Simulation summary

Calculations on Zr6Cr7 (C2/m) with r2SCAN yield a ⟨q_Bader⟩(Zr) of 0.70 e and a ⟨q_Bader⟩(Cr) of -0.60 e.